the gas-phase reaction PbI3 → PbI2 + I was studied in PBE0-D3(BJ), where its Pb-I distance to the leaving ligand in the reactant equals 2.811 Å, its total Wiberg-Mayer bond order to the leaving ligand equals 0.91, its relaxed force constant of the bond that breaks equals 104 N/m, its Bader charge on the leaving ligand in the reactant equals -0.31 e and its electronic dissociation energy to unrelaxed fragments equals 98 kJ/mol.